First-principles data

Compound  Space group  Case  Theory  Remark  Result
BaGeAsP  I2₁2₁2₁  -  DFT (LDA)  -  computed energy gap 0.17 eV
CoTeS  -  boron at the sulfur position (BS) in a sheet, sublattice concentration 1/12  DFT-PBEsol  doubtful  vacuum work function 4.35 eV
YLa₂Mg  P4mm  -  DFT-r2SCAN  -  computed energy gap 0.00 eV
(100) ordered Mg₀.₅Hg₀.₅Se surface  Pna2₁  t_film = 7.4 Å  DFT-HSE06  -  E_surf 0.26 J/m2
MoSrF₆  P312  -  DFT-PBEsol  -  highest spin moment of any atom 1.234 Bohr magnetons
(110) AuMoZr₂ surface  P4/mmm  t_film = 9.6 Å  DFT-r2SCAN  -  E_surf 1.84 J/m2
(010) Al₄GaPAs₄ surface  Cm  t_film = 6.0 Å  GAM  -  ionisation energy 5.20 eV
EuGe2-type barium disilicide  -  neutral potassium interstitial (Kᵢ), simulation box of 54 atoms  DFT-PBEsol  doubtful: the cells may differ in a second way, such as a distortion that only some of them made, so their differences needn't come from the stated change  DOS near EF (about ±0.4 eV) 0.363 states/eV per atom